Simulation summary

When inverse Heusler Mn₂CoSi is calculated with r2SCAN meta-GGA (remark: doubtful), the net spin moment is 0.8 μ_B/atom.
We ran GW (G₀W₀@r²SCAN) on orthorhombic YAgTiS₄ (Imma) (on the lattice of YAgHfS4) and found that its computed lowest direct band-gap energy E_dir is 1.168 eV.